cubic BAs, silicon on the boron site, q = +1 / HSE06 / on-site IFC of Si (isotropic) 20.7 eV/Å²
free-standing wurtzite (P6_3mc) ZnO(0001) slab with 2 cation layers, 2×2 cell, with 1 × (O²⁻ added on the positive face and O²⁻ taken off on the negative face) per 36 Å² cell, faces named by its polarization as cut / one-shot HSE06 on r²SCAN+rVV10 orbitals and geometries (remark: not checked against measurements; the film left that phase as it relaxed, and what it became depends on the search; the phase may yet survive in DFT; rough, as the bare film leaves this phase) / energy change relative to the bare film per pair of surface charges added (negative = favorable) -0.057 eV
NH2* dissociation to NH* and H* on Mo/Si-terminated t-MoSi2(110) / r²SCAN+rVV10//rev-vdW-DF2 (remark: not checked against measurements) / reaction energy relative to isolated adsorbed species, without coadsorbate interactions -0.28 eV
orthorhombic Pca2_1 Hf0.5Zr0.5O2 with La and Ga on 3.12% and 3.12% of the cation sites and compensating V_O on 1.56% of the O sites, 0 GPa, one Hf15Zr15LaGaO63 quasirandom supercell, spatially uniform +P to −P switching, cross-plane oxygen motion through Pbcm / LDA (remark: the same calculation in r2SCAN+rVV10 missed its lab check; real films switch at far lower fields) / intrinsic coercive field from the maximum slope of the switching path, forward 16.4 MV/cm / intrinsic coercive field from the maximum slope of the switching path, backward 16.4 MV/cm
gaseous YCl3(C2H4), name: trichloro(ethylene)yttrium / r²SCAN-D4//ωB97X-D3(BJ) (remark: not checked against measurements) / vertical ionization potential 10.26 eV / E(neutral) − E(anion) with both at the neutral equilibrium geometry 1.08 eV / electron affinity E(optimized neutral) − E(optimized anion) 1.98 eV / first VDE of the corresponding monoanion 2.80 eV
the gas-phase ion-pair formation e⁻ + Te(iPr)F → TeF⁻ + iPr⁺ + e⁻ / r²SCAN-D4//ωB97X-D3(BJ) (remark: not checked against measurements) / 0 K thermochemical threshold energy 7.31 eV
CdTe / HSE06 (partly with r²SCAN force constants) / frequency of the highest phonon mode 4.83 THz / speed of sound of the slow TA branch averaged over all directions 1.56 km s⁻¹ / speed of sound of the fast TA branch averaged over all directions 1.88 km s⁻¹ / directionally averaged longitudinal sound velocity 3.28 km s⁻¹
CCHCHCHCC adsorbed on Ru(0001) / rev-vdW-DF2 / net Bader charge of the adsorbate -1.14 e / ΔΦ (after minus before adsorption) at one adsorbate per 1.02 nm² -0.59 eV / highest harmonic vibrational frequency of the adsorbate 3072 cm-1
one Sr atom on a perfect, vacancy-free 1H-WS2 ML sheet (freestanding) / rev-vdW-DF2 on r²SCAN+rVV10 geometries (remark: the same calculation in r2SCAN+rVV10 missed its lab check) / E_bind at the most favourable binding site, free-atom reference, positive when bound 0.85 eV / energy of the transition state for crossing the sheet, with the free atom as zero 6.98 eV
gas-phase reaction GeMe3(OAc) → GeMe3 + OAc / PBE0-D3(BJ) / d_min(Ge-O) to the leaving ligand in the reactant 1.850 angstrom / d_max(Ge-O) to the leaving ligand in the reactant 2.896 angstrom / Wiberg-Mayer bond order to the leaving group (total) 0.67 / relaxed bond force constant k_relaxed for the bond that dissociates 259 N/m / Bader fragment charge of the leaving ligand before dissociation -0.72 e / non-ZPE-corrected dissociation energy to fragments in their unrelaxed geometries 446 kJ/mol
gas-phase dissociative ionization e⁻ + Mg(iPr)Cl → Mg(iPr)⁺ + Cl + 2 e⁻ / r²SCAN-D4//ωB97X-D3(BJ) (remark: not checked against measurements) / 0 K thermochemical threshold energy 11.15 eV
one oxygen atom introduced into the amorphous Mo2C structure, one structural model, bottleneck (highest saddle) of the easiest percolating pathway, distances to Mo: 1.94, 1.94, 2.01 Å, zero-point energy neglected / RPBE on rescaled r²SCAN geometries (remark: not checked against measurements; for H in metallic glasses such barriers are mostly above the measured ones; a learned potential made the glass) / Ea per atom for permeation from triplet O2(g) 0.42 eV / activation barrier for diffusion 2.48 eV
Rh (Fm-3m, #225), I_{i} migration, the diffusing iodine pushes a host rhodium atom off its site and takes its place along the way / r²SCAN + harmonic transition-state theory (remark: not checked against measurements; the small cell strains the interstitial, raising its energy; the small cell strains the saddle, raising its energy; one saddle of the network is mostly a move of host atoms, with an assumed prefactor; the barrier differs much at the rougher settings that chose the path; most of the impurity would be trapped at vacancies, so a measured diffusivity would be lower) / log₁₀[D(100 °C)/(m² s⁻¹)] -17.7 / log₁₀[D(400 °C)/(m² s⁻¹)] -12.7 / log₁₀[D(800 °C)/(m² s⁻¹)] -10.4 / diffusion Ea (local Arrhenius slope, 400 °C) 0.83 eV / log10 D0 (D0 in m²/s, T = 400 °C) -6.5
displacement of 3 H2O from aqueous [Ru(H2O)6]³⁺ by one C6H15NO3 to form [Ru(C6H15NO3)(H2O)3]³⁺, ligand, in any protonation state: triethanolamine / r²SCAN-D4/SMD//B3LYP-D4 with 12 explicit outer waters (remark: the same calculation in ωB97M-V/SMD missed its lab check; the method's mean absolute error on like measurements is 1.9 log units) / binding constant expressed as log10 K at 25 °C 12.1
tetragonal (P42/nmc) Hf0.5Zr0.5O2 with La on 6.25% of the cation sites, Ga on 6.25% of the cation sites and compensating vacancies on 3.12% of the O sites, stress-free, one quasi-random Hf14Zr14La2Ga2O62 cell / r²SCAN+rVV10 / effective coordination number of La 7.3 / average first-shell bond length of La 2.423 angstrom / effective coordination number of Hf 6.6 / average first-shell bond length of Hf 2.136 angstrom / effective coordination number of Zr 6.2 / average first-shell bond length of Zr 2.133 angstrom
single F-for-O substitution in an amorphous oxide with cation composition In:Ga:Zn = 2:1:1, O site with Ga–O = 1.87 Å and In–O = 2.05, 2.14 Å before defect formation, EF = E_CBM, chemical potentials from ½F2 and ½O2 / HSE06 (remark: a learned potential made the glass; not checked against measurements; one site in one model) / E_f (q = +1) -0.46 eV
gas-phase reaction Ti(N(CH3)2)4 → Ti(CH3NCH2)(N(CH3)2)2 + HN(CH3)2 / r²SCAN-D4//PBE0-D3(BJ) (remark: not checked against measurements) / ΔHr(T = 298 K) 212.1 kJ/mol
gas-phase dissociation Ir(PMe3)⁻ → Ir⁻ + PMe3 / ωB97M-V//ωB97X-D3(BJ) (remark: not checked against measurements; unsure, as CCSD(T) disagrees; a ground state's spin is unsure; more diffuse functions might bind the anion more; the ion is at best metastable) / dissociation energy at 0 K 0.99 eV
(001)-stacked superlattice of perovskite-structured SrTiO3 and CaTiO3, 1 and 1 cation planes in turn, stress-free, space group Pmc21, pseudocubic axes a ≤ b / LDA (remark: not checked against measurements; omits the quantum motion that keeps real SrTiO3 non-polar) / avg. Ti polar shift ∥ a 0.048 angstrom / site-averaged Ti polar displacement δb 0.048 angstrom / polar displacement parallel to c averaged over titanium sites 0.000 angstrom
tetragonal Hf0.5Zr0.5O2:Si (P42/nmc, Si at 9.38% of cations), zero stress, one Zr15Hf14Si3O64 special quasirandom structure (SQS) / HSE06 (remark: not checked against measurements; the tetragonal cell is distorted, and is tetragonal only on average) / shortest lattice parameter of the pseudocubic cell 5.030 angstrom / intermediate edge length of the pseudocubic cell 5.033 angstrom / maximum pseudocubic lattice parameter 5.249 angstrom
sinoite (Si2ON2), cadmium on the silicon site / r²SCAN with HSE06 band edges (remark: an unsure finite-size correction; the host's gap may be too narrow; the carriers probably lie mostly on the host's atoms) / ε(2−/4−) − Ev 6.10 eV / Ec − ε(2−/4−) 0.52 eV
Cr(CO)6 adsorbed on bare Cu(111), coverage 1.14 per nm², intact / r²SCAN+rVV10 (remark: at best metastable, as a reacted form is lower in r2SCAN+rVV10) / shortest nonbonded distance from O of the adsorbed species to Cu of the substrate surface 2.99 angstrom
aqueous half-reaction [WO(OH)(H2O)4]²⁺ + e⁻ ⇌ [W(OH)3(H2O)3]⁺ / r²SCAN-D4/SMD//B3LYP-D4 with no outer waters and a literature proton hydration energy (remark: the same calculation in ωB97M-V/SMD missed its lab check; the method's mean absolute error on like measurements is 0.26 V) / E° vs SHE -0.45 V
Pt_i (intralayer) in free-standing monolayer 1T-PtS2 / r²SCAN+rVV10 (remark: a further charge may be stable) / stable defect charge q (EF = midgap) 0.00 e